Q: What does DFT (r2SCAN) give for Co substituting for Fe in a sheet of Fe2NiTe2 (1 in 8) (remark: doubtful)?
A: The work function is 4.36 eV.

Q: What does PET-OMAD-S (machine-learned potential) give for substitutional iodine on the sulfur site (IS) (site 4 of 4) in TaPt3S4Se4 in P3m1 (substitution level 1/12) (remark: doubtful: it includes the strain energy of another functional's geometry)?
A: The substitution energy is 0.47 eV.

Q: What does r2SCAN+rVV10+SOC give for the (100) surface plane of Y3PSb2 in I4/mmm (4.2 Å thick film)?
A: The ionization potential is 4.27 eV.

Task: estimate the DFT (r2SCAN) result for the (100) surface plane of La-Ag-Al compound LaAg2Al2 in P4/nmm (6.6 Å thick film).
Answer: density of states within about 0.2 eV of the Fermi level 0.764 states/eV per atom

Q: What does HISS give for the (110) surface plane of yttrium aluminum carbide YAlC in Cmcm (9.7 Å thick film) (remark: doubtful: it includes the strain energy of another functional's geometry)?
A: The surface energy is 2.34 J/m².

Task: estimate the DFT-PBEsol result for the Cu-Co-Al compound CuCoAl in P-62m.
Answer: net moment 0.18 μB per atom

Task: estimate the PET-MAD-S 1.6 (machine-learned potential) result for the (10-10) surface plane of Y-Rh-In-Al compound Y3RhIn2Al3 in P-62m (18.5 Å thick film).
Answer: surface energy 1.25 J/m²

Q: What does DFT (r2SCAN) give for neutral aluminum on the palladium site (AlPd) (8-fold site) in Mg-Pd-Al compound Mg3Pd4Al2 in P-3m1 (36-atom supercell, referenced to the pure elements)?
A: The defect formation energy is 1.44 eV.

Task: estimate the Hartree-Fock result for substitutional gallium on the zinc site (GaZn) in ordered Mg0.5Zn0.5S in Pmc21 (substitution level 1/8).
Answer: net spin moment of the cell 1 μB and largest spin moment on one atom 0.383 μB

Task: estimate the DFT (r2SCAN) result for LaNiSiN in P4/nmm.
Answer: lattice constant a 3.827 Å and lattice constant c 8.325 Å

Task: estimate the DFT (r2SCAN) result for Ta substituting for V in VSe in Cmcm (1 in 16).
Answer: net spin moment of the cell 0.000 μB and largest spin moment on one atom 2.544 μB

Q: What does vdW-DF-cx give for ordered Cd0.25Hg0.25Zn0.5S0.75Se0.25 in Cm?
A: The mean electron mass is 0.10 electron masses.

Q: What does DFT-PBEsol give for the (100) surface plane of In-Al compound InAl8 in I4/mmm (8.8 Å thick film)?
A: The density of states within about 0.2 eV of the Fermi level is 0.400 states/eV per atom.

Task: estimate the PET-OMAD-S (machine-learned potential) result for the (10-10) surface plane of V-Au compound V6Au in R-3 (12.9 Å thick film).
Answer: surface energy 2.28 J/m²

Task: estimate the DFT-PBEsol result for the (010) surface plane of Cd2HgSeTe2 in Cm (9.0 Å thick film).
Answer: electron affinity 4.17 eV

Task: estimate the DFT-PBEsol result for Sr5Se4Te in I4/m.
Answer: bulk modulus 43 GPa

Q: What does r2SCAN+rVV10 give for SrIn5 in P6/mmm?
A: The volume is 27.1 Å³ per atom.

Q: What does DFT-PBEsol give for CsUO3Br in P21/m?
A: The shear modulus (Hill average) is 13.74 GPa, the Young's modulus (Hill average) is 34.66 GPa, the highest zone-centre vibration of the computed cell is 845.5 cm⁻¹, the Poisson's ratio (Hill average) is 0.261, the longitudinal speed of sound in a polycrystal is 2.692 km/s and the transverse speed of sound in a polycrystal is 1.531 km/s.

Task: estimate the HISS result for the (11-20) surface plane of ordered Ba0.5Ca0.5S in P63/mmc (6.2 Å thick film).
Answer: computed band gap 3.02 eV

Task: estimate the r2SCAN+rVV10 result for the (10-10) surface plane of Zr-Rh-Ni-Ga compound Zr3RhNi2Ga3 in P-62m (12.0 Å thick film).
Answer: surface energy 2.54 J/m²

Q: What does DFT (r2SCAN) give for the (100) surface plane of Ca-Rh compound Ca3Rh in Pnma (7.6 Å thick film) (remark: doubtful)?
A: The density of states within about 0.2 eV of the Fermi level is 0.650 states/eV per atom.

Task: estimate the vdW-DF2 result for Gd2BiO2 in Fmmm.
Answer: density of states within about 0.4 eV of the Fermi level 0.211 states/eV per atom, spin polarisation near the Fermi level -37.68 % and largest spin moment on one atom 6.735 μB

Q: What does r2SCAN+D3(BJ) give for substitutional rhenium on the copper site (ReCu) in Heusler TiCu2Al (substitution level 1/16)?
A: The substitution energy is 0.04 eV.

Q: What does hybrid DFT (HSE06) give for the (11-20) surface plane of SrHOBr in P63mc (10.4 Å thick film)?
A: The ionization potential is 6.97 eV.

Q: What does BEEF-vdW give for Fe6Co in R-3m?
A: The density of states within about 0.2 eV of the Fermi level is 0.733 states/eV per atom, the spin polarisation near the Fermi level is 27.58 % and the largest spin moment on one atom is 2.504 μB.

Q: What does HSE12s give for substitutional zinc on the silicon site (ZnSi) in barium platinum silicide Ba2PtSi in Amm2 (substitution level 1/8)?
A: The density of states within about 0.4 eV of the Fermi level is 0.534 states/eV per atom.

Task: estimate the HSE06+D3 result for AgBSe2 in P-1.
Answer: lattice constant a 4.521 Å, lattice constant b 7.062 Å, lattice constant c 7.097 Å, density 4.585 g/cm³, mean distance to the nearest neighbour 2.076 Å and mean spacing of the layers 6.053 Å

Q: What does DFT (r2SCAN) give for PdAg2GaF6 in P-1?
A: The lattice constant a is 5.148 Å, the lattice constant b is 5.323 Å, the lattice constant c is 5.483 Å, the density is 6.360 g/cm³, the mean distance to the nearest neighbour is 2.005 Å and the shortest distance between two atoms is 1.858 Å.

Q: What does hybrid DFT (HSE06) give for the lanthanum yttrium antimonide La5YSb6 in C2/m?
A: The density of states within about 0.4 eV of the Fermi level is 0.100 states/eV per atom.

Q: What does HSE03 give for the (110) surface plane of Ir-Ni compound Ir4Ni5 in I4/mmm (16.5 Å thick film) (remark: doubtful: it includes the strain energy of another functional's geometry)?
A: The surface energy is 2.63 J/m².

Task: estimate the r2SCAN+SOC result for a neutral fluorine interstitial defect (F_i) in Ga6AsSb5 in C2 (36-atom supercell, referenced to the pure elements) (remark: doubtful: it includes the strain energy of another functional's geometry).
Answer: defect formation energy -2.13 eV

Q: What does r2SCAN+SOC give for substitutional germanium on the arsenic site (GeAs) in Ti4AuAsN2 in P-6m2 (substitution level 1/4)?
A: The density of states within about 0.4 eV of the Fermi level is 0.511 states/eV per atom.